When amorphous Ge–Te–Se (48 at.% Ge, 5 at.% Te and 47 at.% Se) is calculated with r²SCAN with HSE06's shift (remark: a learned potential made the glass; this method failed a lab check: Tauc gap, between like materials), the calculated Tauc gap is 0.861 eV.
We ran DFT (r2SCAN) on amorphous Zn0.48Ge0.3Ga0.22Ox (remark: a learned potential made the glass) and found that its static dielectric constant is 10.3.
When amorphous B-Al-Si-O-N (cation ratio B:Al:Si = 43:33:24, N/(N+O) = 0.5) is calculated with DFT (r2SCAN) (remark: a learned potential made the glass), the static dielectric constant is 6.96.
When amorphous Ge–S (35 at.% Ge and 65 at.% S) is calculated with r²SCAN+D3 (remark: a learned potential made the glass), the formation energy is -0.274 eV/atom.
When amorphous Zn68W20Ge12 oxide is calculated with DFT (r2SCAN) (remark: a learned potential made the glass), the static dielectric constant is 12.5.
We ran hybrid DFT (HSE06) on amorphous Si0.505Al0.405Ti0.09Ox (remark: a learned potential made the glass) and found that its calculated gap with tail states is 4.28 eV.
When amorphous Ge37Te50Se13 is calculated with r²SCAN with HSE06's shift (remark: a learned potential made the glass; this method failed a lab check: Tauc gap, between like materials), the calculated Tauc gap is 0.483 eV.
When amorphous Si0.38Ca0.37B0.25Ox is calculated with DFT (r2SCAN) (remark: a learned potential made the glass), the static dielectric constant is 7.09.
We ran r²SCAN+rVV10 on amorphous Sb–Te–Se (5 at.% Sb, 49 at.% Te and 46 at.% Se) (remark: a learned potential made the glass) and found that its density is 5.247 g/cm³, its Young's modulus is 18.2 GPa, its mean coordination is 2.25, its mean bond length is 2.650 Å and its formation energy is 0.0767 eV/atom.
When amorphous Ge–Sb–Se (49 at.% Ge, 15 at.% Sb and 36 at.% Se) is calculated with r²SCAN with HSE06's shift (remark: a learned potential made the glass; this method failed a lab check: Tauc gap, between like materials), the calculated Tauc gap is 0.624 eV.
We ran r²SCAN+rVV10 on amorphous silicon-carbon-nitrogen (23 at.% Si, 65 at.% C and 12 at.% N, ρ = 3.045 g/cm³) (remark: a learned potential made the glass) and found that its Young's modulus is 369 GPa, its mean coordination is 3.59, its mean bond length is 1.673 Å, its formation energy is 0.232 eV/atom and its pressure is 9.5 GPa.
We ran DFT (r2SCAN) on amorphous Zr0.65Ti0.22Ta0.13Ox (remark: a learned potential made the glass) and found that its static dielectric constant is 25.1.